Computed values

With HSE06, we obtain for C on O's site in monoclinic HfO2 [P21/c] (on the O site with 4 Hf neighbours at a mean 2.20 Å, net spin 0 μB at charge 0 and 1 μB at charge -1) (remark: one charge is never the lowest (negative U); a lower electronic state was found; one vibration describes it poorly; from an extrapolated curve; such values missed their lab check) an electron–phonon coupling strength (Huang–Rhys factor) in charge state -1, from the geometry of charge state 0 of 110. With HISS, we obtain for interstitial O in alpha-quartz SiO2 [P3221] (net spin 0 μB at charge 0 and 1 μB at charge -1) (remark: a lower electronic state was found; one vibration describes it poorly; such values missed their lab check) an electron–phonon coupling strength (Huang–Rhys factor) in charge state 0, from the geometry of charge state -1 of 110, an energy of the effective phonon mode at charge 0, 1D configuration coordinate for the 0/-1 transition of 35 meV and an energy of the effective phonon mode at charge -1, 1D configuration coordinate for the 0/-1 transition of 51 meV. Calculations on S on N's site in beta-Si3N4 [P63/m] (on the N site with 3 Si neighbours at a mean 1.73 Å, net spin 0 μB at charge +1 and 1 μB at charge 0) with HISS (remark: one charge is never the lowest (negative U); one vibration describes it poorly; such values missed their lab check) yield an electron–phonon coupling strength (Huang–Rhys factor) in charge state +1, from the geometry of charge state 0 of 58, an energy of the effective phonon mode at charge +1, 1D configuration coordinate for the +1/0 transition of 47 meV, an energy of the effective phonon mode at charge 0, 1D configuration coordinate for the +1/0 transition of 37 meV and an emission FWHM at 0 K for hole capture in charge state 0 of 0.64 eV.